Q: What does r2SCAN+rVV10 give for Y2SbP in P4/mmm (remark: doubtful: it includes the strain energy of another functional's geometry)?
A: The energy of mixing from YSb and YP in the Fm-3m structure is 117.1 meV/atom.